First-principles data

Within DFT (r2SCAN), interstitial lithium at an a-type threading edge dislocation (TED) in SiC (silicon carbide) (P6_3mc, #186) (polytype 4H, 1/3⟨11-20⟩(1-100) slip system, ξ = [0001], minimum-energy core among those found, linear defect density of 1 per 10.1 Å) is found to have a distance from Li to its nearest atom (at the core, charge -1) of 2.05 Å, a Löwdin charge of Li (at the core, charge -1) of 0.72 e, a distance of its best site from the core's centre (charge -1) of 1.3 Å and an excess Voronoi volume of its best site in the clean core (charge -1) of 17.3 %.
Lithium interstitial at the Ga-core 90-degree Shockley partial in GaP (gallium phosphide) (F-43m, #216) (Burgers vector 1/6⟨112⟩, line along ⟨110⟩, glide plane (111), core structure: glide set, with the double-period reconstruction, one defect per 15.4 Å of line) was studied in DFT (r2SCAN), where its distance from Li to its nearest atom (in the bulk, charge +1) equals 2.39 Å and its Löwdin charge of Li (in the bulk, charge +1) equals 0.77 e.